Simulation summary

nitrogen substituting for oxygen in amorphous In2O3, on the site of a host O formerly bound to In (2.06 Å), In (2.13 Å), In (2.21 Å) and In (2.44 Å)
functional: HISS
remark: a learned potential made the glass; not checked against measurements, and a related check on crystals missed; a single hole may be bound too weakly; one site in one model
charge-state transition level (+/0) under the CBM: 0.46 eV
charge-state transition level (0/-) under the CBM: 1.02 eV
charge-state transition level (+/0) referenced to the VBM: 2.37 eV
charge-state transition level (0/-) referenced to the VBM: 1.81 eV

aqueous reaction of water with the GaAs model cluster GaCl2(H2O)-AsH2 that breaks the Ga–As bond, 3 extra explicit H2O, pure water, hydrolysis reaction
functional: r2SCAN-D4/SMD//B3LYP-D4
remark: this method missed its lab check; includes the metal's uptake of water; the metal may hold too few waters
ΔGRC relative to isolated reactants (T = 25 °C): -9.0 kJ/mol
ΔG(TS1) vs. separated reactants (H transfer, 25 °C): 44.0 kJ/mol
Gibbs free energy of the intermediate (bond intact, no new ligand other than water on the metal) relative to the separated reactants at 25 °C: 29.1 kJ/mol
ΔG_TS2 relative to the free reactants (Ga-As breaking, T = 25 °C): 40.5 kJ/mol
G_rel of the product complex (25 °C, reference: infinitely separated reactants): -2.6 kJ/mol

an isolated pair of neutral Zn and As atoms, lowest electronic state found, relative to the separate atoms
functional: scalar-relativistic LDA
remark: not checked against measurements
V(r = 2 Å): -0.362 eV
V(r = 2.2 Å): -0.695 eV
V(r = 2.4 Å): -0.716 eV

bare monoclinic HfO2(-111), ordered monolayer of the sulfonic acid C10H5F17O3S (R-SO3H → RSO3* + H*, R = 1H,1H,2H,2H-perfluorodecyl, H* on a surface anion), 2.29 molecules per nm², 1 per cell
functional: rev-vdW-DF2
remark: this kind of calculation missed its lab check; such changes were mostly too negative
surface-dipole contribution to the work function change on coating (vacuum-level step, no band bending): -0.36 eV

polar orthorhombic (Pca21) Hf0.5Zr0.5O2 with Al on 6.25% of the cation sites and compensating vacancies on 1.56% of the O sites, film orientation (111), biaxial strain +1%, one Hf15Zr15Al2O63 SQS, switching path: uniform, via Pbcm, oxygen through the cation planes
functional: HSE06 on r2SCAN+rVV10 geometries
remark: not checked against measurements
switching barrier Eb: 180.7 meV per formula unit

CH3C(CH3)C(CH3)CH3* → CH3C(CH2)C(CH3)CH3* + H* on Ru(10-15)
functional: harmonic transition-state theory on r2SCAN+rVV10//rev-vdW-DF2
remark: the same calculation in rev-vdW-DF2 missed its lab check on barriers
log₁₀ of the forward rate constant kf (s⁻¹) at 200 °C: 11.3
log₁₀ of the forward rate constant kf (s⁻¹) at 300 °C: 11.6
log₁₀ of the forward rate constant kf (s⁻¹) at 400 °C: 11.8
common logarithm of the rate constant of the back reaction in s⁻¹ per site, at 300 °C and unit coverages: 4.9
log10 of the reactive sticking probability at 300 °C: 0.0

In-Ga-Zn oxide (amorphous, 1:1:2 metal atomic ratio), Zn atom (bonded to 4 O; 2.51 Å from the defect) at interstitial H (charge +1; as a hydroxyl; nearest metals Zn at 2.2 Å, Zn at 2.5 Å, In at 2.6 Å, In at 2.8 Å and In at 2.8 Å)
functional: r²SCAN
remark: such values missed their lab check; a learned potential made the glass
⁶⁷Zn NMR quadrupolar coupling parameter C_Q: -28.9 MHz
quadrupolar asymmetry: 0.59

Si(001)-(2×1)-H surface with SB steps (unrebonded), reaction Si3H8(g) + H* → Si2H5* + SiH4(g) (exchange with a surface group; the molecule's Si atom gives one of its own H atoms to the leaving group, and takes the surface's) at a surface Si atom at a step's edge, slab model with a 4.73 nm² lateral cell
functional: rev-vdW-DF2//r2SCAN+rVV10
remark: not checked against measurements
Ea from the adsorbed state: 1.53 eV
transition state energy with respect to the isolated reactants: 1.13 eV
activation energy of the reverse reaction starting from the adsorbed products: 1.52 eV
maximum uphill energy along the full pathway through desorption, from any state to any later one: 1.53 eV

displacement of 2 H2O from aqueous [In(C2H8N2)(H2O)4]³⁺ by one C2H8N2 to form [In(C2H8N2)2(H2O)2]³⁺, ligand, in any protonation state: ethylenediamine
functional: ωB97M-V/SMD//B3LYP-D4 with no outer waters
remark: this method missed its lab check; the method's mean absolute error on like measurements is 8.1 log units
common logarithm of the equilibrium binding constant at 25 °C: 15.1
ΔrG° at 25 °C: -86.2 kJ/mol

(101) surface of α-cristobalite SiO2 bearing 2.4 trimethylsiloxy and 2.4 OH groups per square nanometer, F atom (bonded to B; one of 3 alike) of intact adsorbed BF3, adsorbate coverage of 0.61 per nm²
functional: HSE06 ΔSCF on r2SCAN+rVV10 geometries
remark: its lab check passed, but had no case like this; one of several forms of this termination
F 1s binding energy (referenced to the vacuum level of the adsorbate-free surface, calibrated to one measured line): 691.55 eV

amorphous Ga2O3, Ga atom (neighbours O at 1.86, 1.88, 1.91, 2.02 and 2.06 Å; nearest metal Ga at 2.90 Å; 4.49 Å from the defect) at an O vacancy holding one H (charge 0; as H on metal; the missing O was bonded to 3 Ga; nearest metals Ga at 1.4 Å, Ga at 1.8 Å, Ga at 2.6 Å, Ga at 3.4 Å and Ga at 3.5 Å)
functional: HSE06 on r2SCAN geometries
remark: not checked against measurements; a learned potential made the glass; this method's Ga and In couplings were 30 to 70% too small in two measured radicals; the isotropic part lacks core polarization; this form is never the stable one in HSE06
Ga-69 isotropic HFCC: 31.7 MHz
smallest-magnitude principal component of the ⁶⁹Ga HFC tensor: 28.1 MHz
⁶⁹Ga hyperfine coupling Ayy (intermediate-magnitude principal value): 28.8 MHz
⁶⁹Ga hyperfine coupling Azz (largest-magnitude principal value): 38.1 MHz

gas-phase reaction In(CH3)3 + HCOOH → In(HCOO)(CH3)2 + CH4
functional: PW6B95-D3(BJ)//ωB97X-D3(BJ)
298 K reaction enthalpy: -165.3 kJ/mol

one K atom on free-standing monolayer 1H-WS2 with one W vacancy
functional: rev-vdW-DF2 on r2SCAN+rVV10 geometries
remark: the same calculation in r2SCAN+rVV10 missed its lab check
Eb at the lowest-energy site, relative to the free atom (positive = bound): 3.04 eV
ETS − E_free atom for penetration through the sheet: -0.10 eV
ΔE_min (ref. adatom on pristine sheet): -1.86 eV
relative energy of the pass-through transition state (zero: adatom on pristine sheet): 1.08 eV

HBr adsorbed on Si-terminated ZrSi2(021) (axes c < a < b)
functional: rev-vdW-DF2
remark: this method missed its lab check; some starts fell apart, so it may be short-lived
chemisorption or physisorption energy (negative if bound): -0.33 eV

CH3CH2CH2C/Rh(211)
functional: rev-vdW-DF2
net QTAIM charge on the adsorbate: -0.30 e
Δφ on adsorption at 1.07 nm² per adsorbate: -0.54 eV
ω_max of the adsorbate (harmonic): 3015 1/cm

InGaZnO4 in the amorphous phase, In atom (neighbours O at 2.11, 2.15, 2.21 and 2.37 Å; H at 1.73 Å; nearest metal Zn at 3.06 Å; 1.73 Å from the defect) at interstitial H (charge -1; as H on metal; nearest metals In at 1.7 Å, Ga at 2.4 Å, In at 2.6 Å, In at 3.1 Å and In at 3.2 Å)
functional: LAK on r2SCAN geometries
remark: such values missed their lab check, which had only other elements; a learned potential made the glass; usually not the lowest form at this charge
¹¹⁵In NQCC (C_Q): -337 MHz
quadrupolar asymmetry: 0.59